optB88-vdW//rev-vdW-DF2 predicts that the reaction CH3C(CH2)(CH3)NH2* → CH3C(CH)(CH3)NH2* + H* on Co(0001) (remark: not checked against measurements) has a reaction energy with each species adsorbed separately of -0.20 eV.

RPBE//rev-vdW-DF2 gives the reaction H2O* + O* → 2 OH* on Mo(110) precovered with 8.0 O per nm² (slab area 1.12 × 10⁻¹⁴ cm² per cell) (remark: not checked against measurements) a reaction energy with each species adsorbed separately of -0.05 eV.

r2SCAN+rVV10 predicts that the reaction O-H* + O-Al(iBu)2* → (O)2Al(iBu)* + isobutane (later ligand exchange; following O-H* + Al(iBu)3 → O-Al(iBu)2* + isobutane; the grafted Al is bonded to one O and one OH of the surface) on hydroxylated α-phase Al2O3(0001) at 15.3 bridging OH per nm² (simulation box cross-sectional area: 1.37 nm2) (remark: not checked against measurements) has a reaction energy ΔE with the products at infinite separation of 0.37 eV, a ΔE (reaction, separated products, best site found) of -1.51 eV, an energy change to the adsorbed products, before desorption of -0.03 eV and a desorption energy of the gas-phase product of 0.41 eV.

r2SCAN+rVV10//rev-vdW-DF2 predicts that NH3* dissociation into NH2* + H* on the Rh(211) surface at an acac coverage of 1.7 nm⁻² (1.78 nm² cell, acac: acetylacetonate) (remark: not checked against measurements; the slab's lower magnetic state isn't used) has a reaction energy with each species adsorbed separately of -0.20 eV.

r2SCAN+rVV10//rev-vdW-DF2 predicts that the reaction cyclo[CH(SiI)CHCHCHCH]* → (Cp)* + SiI* on Si/Ti-terminated C54-TiSi2(131) (axes a < b < c) (remark: not checked against measurements) has a reaction energy with each species adsorbed separately of -1.40 eV.

RPBE//rev-vdW-DF2 gives the reaction AlH(CH3)2* → Al(CH3)2* + H* on Al-terminated RuAl(100) precovered with 1.9 tmm per nm² (1.07 nm² cell, tmm: trimethylenemethane) (remark: this method puts whole depositions too far uphill) a reaction energy with each species adsorbed separately of 0.83 eV.

rev-vdW-DF2//r2SCAN+rVV10 predicts that the ligand transfer F* + AlCl(CH3)2 → CH3* + AlFCl(CH3), which hands CH3 to a top Hf atom (originally bonded to 6 F; already with 2 CH3 in place of as many F) on HfF4(100) facet (periodic surface cell, 1.52 nm² in area) (remark: not checked against measurements; other bonds change too) has a reaction energy to the adsorbed products, referenced to the separated reactants, excluding desorption of -0.31 eV.

rev-vdW-DF2//r2SCAN+rVV10 predicts that the reaction O-In(NMe2)2* + H2O → O-In(NMe2)(OH)* + HNMe2 (co-reactant's ligand exchange; following O-H* + In(NMe2)3 → O-In(NMe2)2* + HNMe2; the grafted In is bonded to one O and two OH of the surface) on hydroxylated (010) surface of β-Ga2O3 with terminal and bridging OH densities of 5.8 and 5.8 nm⁻², respectively (slab model with a 1.37 nm² lateral cell) (remark: not checked against measurements; other bonds change too) has a reaction energy ΔE, separated reactants → separated products of -0.03 eV and a desorption energy of the gaseous product of 1.04 eV.

RPBE//r2SCAN+rVV10 gives the reaction N-SiH(NMe2)2* + N → N-Si(NMe2)2* + NH (hydrogen abstraction by a radical; following N-H* + SiH(NMe2)3 → N-SiH(NMe2)2* + HNMe2; the grafted Si is bonded to one NH of the surface) on (0001) surface of β-Si3N4 covered with NH2 (6.0 nm⁻²) and NH (6.0 nm⁻²) (simulation box cross-sectional area: 1.50 nm2) (remark: not checked against measurements) an overall reaction energy ΔE (isolated reactants → isolated products) of 0.09 eV, a reaction energy at the best site found, after byproduct desorption and relative to the separated reactants of 0.09 eV, a ΔE_rxn from separated reactants to products still adsorbed on the surface of 0.10 eV and a desorption energy of the gas-phase product of -0.01 eV.

RPBE//rev-vdW-DF2 predicts that the reaction C2H5* → C2H4* + H* on Al-terminated D023-ZrAl3(110) (remark: not checked against measurements) has a reaction energy with each species adsorbed separately of 0.23 eV.

rev-vdW-DF2 predicts that the reaction Si(CH3)3(OCH(CH2N(CH3)2)(CH3))* → dmap* + Si(CH3)3* on Ni(111) (dmap: 1-dimethylamino-2-propoxide) (remark: not checked against measurements) has a reaction energy with each species adsorbed separately of -0.13 eV.

RPBE//rev-vdW-DF2 predicts that the reaction MoI2* + H* → MoI* + HI* on Mo/Si-terminated tetragonal MoSi2(110) (remark: this method puts whole depositions too far uphill) has a reaction energy with each species adsorbed separately of 1.75 eV.

rev-vdW-DF2 gives CH3C(O)CHCHCHCH* + O* → CH2C(O)CHCHCHCH* + OH* on Pt(111) (remark: not checked against measurements) a reaction energy with each species adsorbed separately of -0.08 eV.

RPBE//rev-vdW-DF2 gives hydrogen transfer to the surface (SiH4* → SiH3* + H*) on Si-terminated Mo3Si(110) with an initial Si adatom density of 8.9 nm⁻² (slab area 1.35 × 10⁻¹⁴ cm² per cell) (remark: not checked against measurements) a reaction energy with each species adsorbed separately of -0.88 eV.

optB88-vdW//rev-vdW-DF2 gives the decomposition of surface-bound CH3N(CH3)CH2CH2NCH to surface-bound CH3N(CH3)CH2CH2N and CH on aluminum-terminated Ni2Al3(10-11) (remark: not checked against measurements) a reaction energy with each species adsorbed separately of -1.47 eV.

rev-vdW-DF2 predicts that the reaction Al(N(CH3)2)2* → Al(N(CH3)2)* + N(CH3)2* on Al/Cu-terminated η2-CuAl(001) (axes b < c < a) (remark: this method puts whole depositions too far uphill) has a reaction energy with each species adsorbed separately of 0.45 eV.